DFT results

[HSE06] HgGa4P4Se (R3m), Se vacancy (remark: further charges may be stable): ε(+2/0) − E_v = 0.14 eV, E_c − ε(+2/0) = 1.50 eV, ε(0/-2) − E_v = 1.03 eV, E_c − ε(0/-2) = 0.61 eV
[r2SCAN] ordered AlAs₀.₅P₀.₅ (P4̄m2), neutral point defect V_Al, Al-rich: unrelaxed formation energy E_f = 5.04 eV, ΔM_tot = 3 μB